DFT results

crystal; space group; system; functional; typical nearest-neighbour Al–Al separation [angstrom]; typical separation of Al from its nearest Mg neighbour [angstrom]; typical separation of Al from its nearest Rh neighbour [angstrom]; typical nearest-neighbour Mg–Mg separation [angstrom]; typical separation of Mg from its nearest Rh neighbour [angstrom]; typical nearest-neighbour Rh–Rh separation [angstrom]
rhodium aluminide (RhAl); Pm-3m, No. 221; random substitution of aluminum by magnesium, c = 25.0/100 per lattice site, or 50% relative to Al sites only; PBEsol; 3.02; 3.01; 2.55; 2.99; 2.61; 2.93